{"compound": "InGaScAlO6", "space_group": "R3", "system": "-3% uniaxial strain along [0001]", "method": "MACE-MPA-0 (machine-learned potential)", "energy relative to the unstrained cell [meV/atom]": 6.552, "uniaxial stress, positive in tension [GPa]": -6.276}